DFT results

Within r²SCAN, the v_H^{0} defect (site 2 of 2) in orthorhombic Li3RhH4 (Cmcm, No. 63) (48-site supercell) (remark: doubtful: the result may have an error that comes from the set-up or the analysis) is found to have a largest on-site spin moment of 0.212 Bohr magnetons.
Within HSE06, trigonal K2AgVCl6(10-10) (P-3m1, No. 164) (t_film = 5.9 Å) is found to have a largest on-site spin moment of 1.852 Bohr magnetons.
Within HSE06, cotunnite-type manganese(II) fluoride(001) (Pnma, No. 62) (t_film = 10.3 Å) (remark: not the ground state) is found to have a largest on-site spin moment of 4.424 Bohr magnetons.
Within vdW-DF2, Sr4IrO6 (R-3c) is found to have a largest on-site spin moment of 0.560 Bohr magnetons.
Within GGA-PBEsol, triclinic MnSnF6 (P-1, No. 2) is found to have a largest on-site spin moment of 4.287 Bohr magnetons.
Within r²SCAN, orthorhombic vanadium dioxide (VO2) (Pbca, No. 61) (remark: doubtful) is found to have a largest on-site spin moment of 0.888 Bohr magnetons.
Within r²SCAN, a neutral V-on-Ag antisite in KAg2VO4 (I-42m) (32-atom cell) (remark: doubtful) is found to have a largest on-site spin moment of 1.638 Bohr magnetons.
Within HSE06, Cs2MoOBr5 (I4mm) is found to have a largest on-site spin moment of 0.480 Bohr magnetons.
The Mo_Y defect in beta-yttrium disilicate (C2/m, No. 12) (substituted fraction x = 1/6) was studied in r²SCAN (remark: doubtful: two programs disagree under PBEsol), where its largest on-site spin moment equals 1.993 Bohr magnetons.
trigonal CsVMo2O8 (P-3, No. 147) was studied in vdW-DF2, where its largest on-site spin moment equals 1.591 Bohr magnetons.
Within HSE06, trigonal BaRhBiO6 (P312, No. 149) is found to have a largest on-site spin moment of 1.045 Bohr magnetons.
tetragonal Rb4IrO4(100) (I4/m, No. 87) (t_film = 12.2 Å) was studied in LDA (remark: not the ground state), where its largest on-site spin moment equals 1.534 Bohr magnetons.